Computed values

Task: estimate the LAK ΔSCF on r2SCAN geometries result for a Zn atom (with a share of the trapped electrons; neighbours O at 1.95, 1.97 and 2.01 Å; nearest metal Ga at 2.56 Å; 1.66 Å from the defect) at an O vacancy (charge 0; the missing O was bonded to 1 In, 1 Ga and 2 Zn; nearest metals Zn at 1.7 Å, Zn at 1.7 Å, Ga at 1.7 Å, In at 2.4 Å and In at 3.4 Å) in amorphous InGaZnO4 (cooled at 270 K/ps) (remark: not checked against measurements; a learned potential made the glass; includes a lasting rearrangement of the glass).
Answer: Zn 2p chemical shift in binding energy, referenced to the average of all Zn sites in the defect-free film -0.43 eV